Computed values

- RbNaSc<sub>2</sub>S<sub>4</sub> (rubidium sodium scandium sulfide) (P-6m2): HSE06 formation enthalpy -1.91 eV/atom
- CsRuO3 (P21/c): OFR2 (remark: not the ground state; doubtful: it includes the strain energy of another functional's geometry) formation enthalpy -1.33 eV/atom